Simulation summary

Calculations on HF/hexagonal La2O3(0001) at 11.6 HF nm⁻², from the clean surface (in-plane supercell area: 1.20 nm2) with r²SCAN+rVV10 (remark: a rebuilt layer, which a real surface needn't reach; from a provisional projection) yield a mean ICOHP of the intact back bonds to La before the modification (lifted surface O bonded to 2 H of the added atoms) of -3.25 eV and a mean ICOHP of the intact back bonds to La after the modification (lifted surface O bonded to 2 H of the added atoms) of -2.30 eV.